Simulation summary

- Sn_2 adsorbed on TMS-functionalized α-cristobalite SiO2(101) (2.4 O-TMS and 2.4 OH groups per nm²), lowest-energy isomer identified, without surface reaction: DFT (PBEsol) (remark: the same calculation in r2SCAN+rVV10 missed its lab check; an atom lies within the surface; may include a change of the surface itself; includes the cost of raising sunken adatoms to the surface) binding energy per atom against isolated adatoms (positive if bound) 1.02 eV, energy to detach one atom as an isolated adatom 2.05 eV
- supported Ta_4 cluster on a single layer of MoSe2, lowest-energy isomer identified, without surface reaction: HSE06+D3(BJ)//r2SCAN+rVV10 (remark: the same calculation in r2SCAN+rVV10 missed its lab check; rests on an intact structure that is metastable against reacting with the surface; the program warned about an electronic state) binding energy per atom against isolated adatoms (positive if bound) 2.51 eV, binding energy per atom against free atoms (positive if bound) 5.03 eV, energy to split into adsorbed clusters of 2 and 2 atoms 5.98 eV
- supported Ta_6 cluster on a single layer of WS2, lowest-energy isomer identified, without surface reaction: DFT (PBEsol) (remark: the same calculation in r2SCAN+rVV10 missed its lab check; the intact adatom is only metastable; rests on an intact structure that is metastable against reacting with the surface) binding energy per atom against isolated adatoms (positive if bound) 3.55 eV, energy to detach one atom as an isolated adatom 5.00 eV
- a 6-atom Sb cluster on W(110), with half a layer of O in threefold hollows (2×1), lowest form found, unreacted with the surface: r2SCAN+rVV10 (remark: this method missed its lab check; the flat form isn't level) binding energy per atom against isolated adatoms (positive if bound) -0.27 eV, energy to detach one atom as an isolated adatom -0.11 eV, binding energy per atom against free atoms (positive if bound) 3.16 eV, energy to split into adsorbed clusters of 3 and 3 atoms -1.29 eV
- a 6-atom Re cluster on Si(111), with one CH3 on each top Si atom, lowest form found, unreacted with the surface: rev-vdW-DF2 (remark: the same calculation in r2SCAN+rVV10 missed its lab check; rests on an intact structure that is metastable against reacting with the surface) binding energy per atom against isolated adatoms (positive if bound) 4.44 eV, energy to detach one atom as an isolated adatom 7.70 eV, energy to split into adsorbed clusters of 4 and 2 atoms 8.58 eV, energy to split into adsorbed clusters of 3 and 3 atoms 9.75 eV
- Re5 cluster on freestanding monolayer MoS2 with one in 16 top S atoms missing, lowest-energy isomer identified, without surface reaction: DFT (PBEsol) (remark: the same calculation in r2SCAN+rVV10 missed its lab check; each separated part has a vacancy of its own; rests on an intact structure that is metastable against reacting with the surface) binding energy per atom against isolated adatoms (positive if bound) 0.96 eV, energy to detach one atom as an isolated adatom 0.79 eV, energy to split into adsorbed clusters of 3 and 2 atoms 2.75 eV
- a 6-atom In cluster on Pt(111), lowest form found, unreacted with the surface: RPBE (remark: the same calculation in r2SCAN+rVV10 missed its lab check; a larger cell may hold a lower, longer shape) binding energy per atom against isolated adatoms (positive if bound) -0.19 eV, energy to detach one atom as an isolated adatom -0.30 eV, binding energy per atom against free atoms (positive if bound) 3.07 eV, energy to split into adsorbed clusters of 4 and 2 atoms -0.43 eV, energy to split into adsorbed clusters of 3 and 3 atoms -0.51 eV
- 5-atom Mn nanocluster on bare Si-Co-Si-terminated CoSi2(111), lowest-energy isomer identified, without surface reaction: r2SCAN+rVV10 (remark: this method missed its lab check; the flat form isn't level) binding energy per atom against isolated adatoms (positive if bound) -0.85 eV, energy to detach one atom as an isolated adatom -1.69 eV, binding energy per atom against free atoms (positive if bound) 3.70 eV
- clean RuO2(110) surface with an adsorbed Mn_6 cluster, lowest-energy isomer identified, without surface reaction: r2SCAN+rVV10 (remark: this method missed its lab check; a larger cell may hold a lower, longer shape; rests on an intact structure that is metastable against reacting with the surface; the slab's magnetism may be an artefact) binding energy per atom against isolated adatoms (positive if bound) 0.00 eV, energy to detach one atom as an isolated adatom 0.13 eV, binding energy per atom against free atoms (positive if bound) 3.90 eV, energy to split into adsorbed clusters of 3 and 3 atoms 0.36 eV
- cluster of 2 Pd atoms on the clean (100) surface of distorted cubic TaN, lowest-energy isomer identified, without surface reaction: DFT (PBEsol) (remark: the same calculation in r2SCAN+rVV10 missed its lab check; a soft, vacancy-free slab, unlike the real crystal) binding energy per atom against isolated adatoms (positive if bound) 0.24 eV, energy to detach one atom as an isolated adatom 0.49 eV, energy per atom relative to the bulk metal 0.85 eV, binding energy per atom against free atoms (positive if bound) 3.60 eV
- a 3-atom Zn cluster on Cu(111), lowest form found, unreacted with the surface: RPBE (remark: the same calculation in r2SCAN+rVV10 missed its lab check) binding energy per atom against isolated adatoms (positive if bound) 0.01 eV, energy to detach one atom as an isolated adatom 0.12 eV, energy per atom relative to the bulk metal 0.00 eV, binding energy per atom against free atoms (positive if bound) 0.74 eV
- a 6-atom Ir cluster on bare monoclinic ZrO2(-111), lowest form found, unreacted with the surface: DFT (PBEsol) (remark: the same calculation in r2SCAN+rVV10 missed its lab check; rests on an intact structure that is metastable against reacting with the surface) binding energy per atom against isolated adatoms (positive if bound) 2.11 eV, energy to detach one atom as an isolated adatom 2.48 eV, energy to split into adsorbed clusters of 4 and 2 atoms 2.86 eV, energy to split into adsorbed clusters of 3 and 3 atoms 2.76 eV